Calculations on Hf2S3Se [P3m1] with MACE-MPA-0+D3(BJ) (machine-learned potential) (remark: without LO-TO splitting) yield a highest zone-center phonon of 327 cm⁻¹.
With rev-vdW-DF2, we obtain for MgGeO2 [P4/nmm] a hole mass (harmonic mean over directions) of 1.153 m_e.
With GGA-PBEsol, we obtain for Hf4C3N [Cmmm, no. 65] (+3% strain applied along the [100] axis) a density of states within about 0.2 eV of the Fermi level of 0.170 states/eV per atom, an energy relative to the unstrained cell of 15.37 meV/atom and a uniaxial stress, positive in tension of 13.45 GPa.
With Tersoff (force field), we obtain for ordered Ge0.25Si0.75 [P3m1, no. 156] (ε_biax = -2% in the (10-10) plane) an energy relative to the unstrained cell of 10.05 meV/atom and a mean in-plane stress, positive in tension of -3.974 GPa.